First-principles data

- bare Mo(110), reaction PhCOOH → C7H5O2* + H* (by C-H scission; PhCOOH = benzoic acid), 1.12 nm² cell, gas at 10 Pa: transition-state theory on optB88-vdW//r²SCAN+rVV10 (remark: r2SCAN+rVV10 missed its lab check on sticking probabilities; with estimated vibrations) log k (base 10, k in s⁻¹) for the surface reaction from the adsorbed state at 250 °C 4.6
- bare Ru(0001) surface, reaction HfCp(NMe2)3 → Hf(C5H5)(NMe2)2* + NMe2* (HfCp(NMe2)3 = (cyclopentadienyl)tris(dimethylamido)hafnium) at a full inhibitor layer of hexanethiol (bound by HexSH → C6H13S* + ½ H2; 5.7 per nm²), less one molecule per cell,, surface cell area 1.57 nm², p = 10 Pa: transition-state theory on optB88-vdW//r²SCAN+rVV10 (remark: not checked against measurements; a structure isn't fully relaxed; from a constrained structure, not a true saddle; the inhibitors move aside, over an unknown barrier; with estimated vibrations) log k (base 10, k in s⁻¹) for the surface reaction from the adsorbed state at 250 °C -44.7
- amorphous HfO2 surface bearing 6.7 OH groups per nm², reaction HCOOH → O2CH* + H* (by O-H scission), surface cell area 1.19 nm², p = 10 Pa: transition-state theory on HSE06-D3(BJ)//r²SCAN+rVV10 (remark: r2SCAN+rVV10 missed its lab check on sticking probabilities; one patch of a glass that a learned potential made; the saddle may be that of another motion; with estimated vibrations) log k (base 10, k in s⁻¹) for the surface reaction from the adsorbed state at 250 °C 9.9
- W(110) with a (2×1) overlayer of 0.5 ML O in threefold hollow sites, reaction BuSH → SBu* + H* (by S-H scission, with the H going to the surface's O; BuSH = butanethiol), surface cell area 1.13 nm², p = 10 Pa: transition-state theory on optB88-vdW//r²SCAN+rVV10 (remark: r2SCAN+rVV10 missed its lab check on sticking probabilities; with estimated vibrations) log k (base 10, k in s⁻¹) for the surface reaction from the adsorbed state at 250 °C 9.5
- amorphous SiO2 surface bearing 4.1 OH groups per nm², reaction [C2H3O2]* + HfCp2Me2 → Me* + [C2H3O2]Hf(C5H5)2Me (HfCp2Me2 = bis(cyclopentadienyl)dimethylhafnium) at a full inhibitor layer of acetic acid (bound by AcOH + OH* → C2H3O2* + H2O; 3.4 per nm²), less one molecule per cell,, surface cell area 1.45 nm², p = 10 Pa: transition-state theory on HSE06-D3(BJ)//r²SCAN+rVV10 (remark: not checked against measurements; from a constrained structure, not a true saddle; one patch of a glass that a learned potential made; the slab has a lower form; the true top may be higher; with estimated vibrations) log k (base 10, k in s⁻¹) for the surface reaction from the adsorbed state at 250 °C -5.3
- amorphous Al2O3 surface bearing 7.2 OH groups per nm², reaction O-H* + Mo(NtBu)2(NMe2)2 → O-Mo(NtBu)2(NMe2)* + HNMe2 (Mo(NtBu)2(NMe2)2 = bis(tert-butylimido)bis(dimethylamido)molybdenum) at a full inhibitor layer of (dimethylamino)trimethylsilane (bound by SiMe3(NMe2) + H* → SiC3H9* + C2H7N; 2.7 per nm²), surface cell area 1.11 nm², p = 10 Pa: transition-state theory on optB88-vdW//r²SCAN+rVV10 (remark: not checked against measurements; crowded by its periodic images; one patch of a glass that a learned potential made; the slab has a lower form; with estimated vibrations) log k (base 10, k in s⁻¹) for the surface reaction from the adsorbed state at 250 °C -17.4
- amorphous Si3N4 film surface with NH2 and NH site densities of 4.3 and 4.3 nm⁻², respectively, reaction N-H* + HfCp(NMe2)3 → N-Hf(C5H5)(NMe2)2* + HNMe2 (HfCp(NMe2)3 = (cyclopentadienyl)tris(dimethylamido)hafnium) at a full inhibitor layer of butyltrihydroxysilane (bound by Si(nBu)(OH)3 + NH2* → SiC4H11O3* + NH3; 3.4 per nm²), less one molecule per cell,, surface cell area 1.16 nm², p = 10 Pa: transition-state theory on ωB97M-V//r²SCAN+rVV10 (remark: not checked against measurements; an unconfirmed saddle; its edge-sharing tetrahedra may be unusually reactive; one patch of a glass that a learned potential made; the reference layer relaxed to a lower form; the slab has a lower form; with estimated vibrations) log k (base 10, k in s⁻¹) for the surface reaction from the adsorbed state at 250 °C -8.3
- bare Cu(111) surface, reaction HfI4 → HfI4* (between the inhibitors) at a full inhibitor layer of acetylacetone (enol) (bound by Hacac → C5H7O2* + ½ H2; 2.7 per nm²), surface cell area 1.48 nm², p = 10 Pa: transition-state theory on optB88-vdW//r²SCAN+rVV10 (remark: not checked against measurements; from a constrained structure, not a true saddle; the inhibitors move aside, over an unknown barrier; the top may be a constrained point on the way into the layer; with estimated vibrations) log k (base 10, k in s⁻¹) for the surface reaction from the adsorbed state at 250 °C 8.8
- amorphous WO3 with 4.1 OH per nm² (a model of tungsten's native oxide), reaction butanal → C4H7O* + H* (as an enolate), 1.46 nm² cell, gas at 10 Pa: transition-state theory on ωB97M-V//r²SCAN+rVV10 (remark: r2SCAN+rVV10 missed its lab check on sticking probabilities; a lower path may exist; one patch of a glass that a learned potential made; with estimated vibrations) log k (base 10, k in s⁻¹) for the surface reaction from the adsorbed state at 250 °C -3.7
- Cu2O(100) with bridging OH at an areal density of 5.6/nm², standing in for copper's native oxide, reaction Ru(dmpd)2 → C14H21Ru* + H* (by C-H scission; Ru(dmpd)2 = bis(2,4-dimethylpentadienyl)ruthenium), surface cell area 1.43 nm², p = 10 Pa: transition-state theory on rev-vdW-DF2//r²SCAN+rVV10 (remark: this method missed its lab check on sticking probabilities; with estimated vibrations) log k (base 10, k in s⁻¹) for the surface reaction from the adsorbed state at 250 °C 0.3
- clean (100) surface of TiN, reaction [C5H7O2]* + Ru(C6H6)(chd) → [C5H7O2]Ru(C6H6)* + chd (Ru(C6H6)(chd) = (benzene)(1,3-cyclohexadiene)ruthenium) at a full inhibitor layer of acetylacetone (enol) (bound by Hacac → C5H7O2* + ½ H2; 3.4 per nm²), less one molecule per cell,, surface cell area 1.78 nm², p = 10 Pa: transition-state theory on rev-vdW-DF2//r²SCAN+rVV10 (remark: not checked against measurements; a higher saddle may lie on the way; from a constrained structure, not a true saddle; its electronic state is in doubt; with estimated vibrations) log k (base 10, k in s⁻¹) for the surface reaction from the adsorbed state at 250 °C -17.6